## B27 titanium monosilicide, substitutional vanadium on the Ti site, dopant: V, 25%
WC results
density of states within about 0.4 eV of the Fermi level: 0.536 states/eV per atom

## orthorhombic Hf2Ti2NbN5 [No. 44]
GGA-PBEsol results
density of states within about 0.4 eV of the Fermi level: 0.415 states/eV per atom